{"formula": "AlInN2", "sg": "Cm", "xc": "PET-OMAD-S (machine-learned potential)", "volume [Å³ per atom]": 12.8}
{"formula": "Al2Ga2SbAs3", "sg": "Amm2", "case": "+1.5% uniaxial strain along [010]", "xc": "PET-OMat-S (machine-learned potential)", "volume [Å³ per atom]": 25.4}